DFT results

Compound & Space group & System & Theory & Remark & Result & measured \\
\hline
RbCoSe2 & C2/c & - & PBEsol & - & mean distance from the Co site to its 4 nearest neighbours 2.265 Å & - \\
Al4Cr & I4/m & - & HSE06 & - & energy of formation 0.10 eV/atom & Al4Cr (phase not stated): formation enthalpy = -16.4 kcal/mol (298 K) \\
silver aluminum sulfide (AgAlS2) & P3m1 & uniaxial [11-20] strain of -1% & HSE06 & - & calculated band gap 2.84 eV & unstrained AgAlS2 (chalcopyrite, I-42d): band gap = 3.13 eV \\
AlIn4P2Sb3 & C2 & strained +3.6% in shear between [001] and [010] & PET-OMAD-S (machine-learned potential) & - & energy relative to the unstrained cell 3.773 meV/atom; shear stress 1.135 GPa & - \\
Br4Cl2Ge3 & P-3m1 & under biaxial strain of +1.2% in the (0001) plane & GLLB-SC & doubtful: the result may have an error that comes from the set-up or the analysis & mean electron mass 0.56 m_e & - \\
Ag5SbTe4 & C2/m & - & r2SCAN & - & lattice constant a 17.02 Å; lattice constant b 4.722 Å; lattice constant c 6.869 Å; density 7.399 g/cm³; mean distance to the nearest neighbour 2.804 Å; β of the conventional cell 107.7 ° & - \\
Co3NiPd2Pt2 & I-4m2 & - & HSE06 & doubtful: the cells may differ in a second way, such as a distortion that only some of them made, so their differences needn't come from the stated change & density of states within about 0.2 eV of the Fermi level 0.387 states/eV per atom & - \\
F2H18N2PdSn6 & C2/m & at 6 GPa & rVV10 & - & calculated smallest direct gap 1.462 eV & - \\
Mo5Ti & Cmmm & - & r2SCAN & - & lattice constant a 4.446 Å; lattice constant b 9.468 Å; lattice constant c 4.446 Å; density 9.362 g/cm³; mean distance to the nearest neighbour 2.709 Å & - \\
BiGe2S5Sc & R3m & - & r²SCAN+rVV10 & doubtful: the gap is so narrow that the bands may be crossed or inverted & calculated band gap 0.13 eV & - \\
Al2FeOZr4 & P-3m1 & - & PBEsol & - & volume 17.0 Å³/atom & - \\
NaRhBr6 & R-3 & - & mBEEF & doubtful: it includes the strain energy of another functional's geometry & energy of formation -0.62 eV/atom & - \\